First-principles data

LiTiO₂ in I4₁/amd, neutral Li antisite on the Ti site (LiTi), 32-atom supercell by DFT (PBE) → N(E) within ~0.4 eV of EF 0.280 states/eV per atom
Zr₃CN in R3c by DFT (PBEsol) → N(E) within ~0.4 eV of EF 0.620 states/eV per atom